formula	symmetry	system	theory	remark	⁴⁷Ti anisotropic hyperfine coupling b (A∥ = a + 2b) [MHz]
rutile TiO2	P42/mnm, No. 136	V_O–Mg_Ti pair, charge -1, spin 1/2, about C1 symmetry, nucleus: Ti with 6 O at 1.97 to 2.05 Å, with the most spin	r²SCAN on HSE06 geometries	hardly checked against measurements for such a metal; the orbital term is left out, and may be large; in a test radical the isotropic part was over 25% off the all-electron value	8.58
zinc-blende GaAs	-	Ti_Ga, charge 0, spin 1/2, about D2d symmetry, nucleus: Ti with 4 As at 2.51 to 2.52 Å, part of the defect and with the most spin	DD-PBE0 on HSE06 geometries	transition-metal guests' couplings missed their lab check; the orbital term is left out, and may be large	12.8
wurtzite AlN	P63mc	Sc on Al's site next to Ti on Al's site, charge -1, spin 1, about Cs symmetry, nucleus: Ti with 4 N at 2.03 to 2.22 Å, part of the defect and with the most spin	r²SCAN on HSE06 geometries	transition-metal guests' couplings missed their lab check; the orbital term is left out, and may be large; in a test radical the isotropic part was over 25% off the all-electron value	-4.42